First-principles data

ordered Sb2Se1.5Te1.5, tin replacing antimony (site 1 of 4) in a sheet, with 25% tin by DFT-LDA (remark: doubtful) -> workfunction 5.27 eV
Sr2Mn3As2O2 [I4/mmm], (100) surface, 7.8 Å film by HSE (remark: doubtful) -> workfunction 3.28 eV
(001) Zr5Se4 surface [I4/m], 7.2 Å thick film by GGA-PBEsol -> workfunction 3.41 eV
(110) Ba3Pd2Ge4 surface [C2/m], 15.9 Å thick film by HSE12s -> workfunction 2.99 eV
(100) TiV3 surface [P4/nmm], 8.9 Å thick film by BEEF-vdW -> workfunction 3.73 eV
(110) Ir2CoGe4 surface [C2/m], 9.8 Å thick film by GGA-PBEsol -> workfunction 4.74 eV
SrZn2 [P63/mmc], (10-10) surface, 10.0 Å film by HSE -> workfunction 2.43 eV
MgCrO3 [R-3], (0001) surface, 9.1 Å film by GGA-PBEsol -> workfunction 6.07 eV
(11-20) TiTaAlN surface [P-6m2], 7.5 Å thick film by GAM -> workfunction 3.51 eV
(110) BaAg2Sb2 surface [P4/nmm], 4.8 Å thick film by r²SCAN+SOC -> workfunction 3.93 eV
(001) SrCuGe surface [P2_13], 9.7 Å thick film by r²SCAN -> workfunction 3.22 eV
(001) ordered W0.8Mo0.2Si2 surface [C2/m], 14.8 Å thick film by r²SCAN -> workfunction 5.13 eV
(11-20) TaWMo2C4 surface [P3m1], 7.3 Å thick film by GGA-PBEsol -> workfunction 4.37 eV
(010) LaPd2Sn2 surface [C2/m], 10.2 Å thick film by vdW-DF-C09 -> workfunction 3.83 eV
Fe4Ge, slab model of the (110) surface, thickness ≈ 9 Å by r²SCAN -> workfunction 4.24 eV
(110) Mg2La8In surface [C2/m], 10.4 Å thick film by DFT-LDA -> workfunction 2.96 eV
ordered GaTe0.5S0.5, cadmium replacing gallium (next to 1 Ga, 1 S and 2 Te) in a sheet, sublattice concentration 1/16 by r²SCAN+D4 -> workfunction 5.58 eV
(001) NiTi surface [Pnma], 10.1 Å thick film by r²SCAN+rVV10 -> workfunction 3.81 eV
(010) Ti4Mo surface [P2_1/m], 8.7 Å thick film by HSE -> workfunction 4.22 eV
(110) Ba4Mg5Y surface [P4/mmm], 5.8 Å thick film by r²SCAN -> workfunction 2.51 eV
(100) HfMoO4 surface [Cmmm], 10.0 Å thick film by HSE -> workfunction 5.19 eV
VCu2, slab model of the (101) surface, ~10 Å thick ({331} of the parent cubic lattice) by HSE -> workfunction 4.33 eV
(100) Hf5C4N surface [C2/m], 9.4 Å thick film by r²SCAN+D3(BJ) -> workfunction 4.11 eV
(110) Zr2Pt2GaSb surface [I-42d], 8.8 Å thick film by r²SCAN -> workfunction 3.98 eV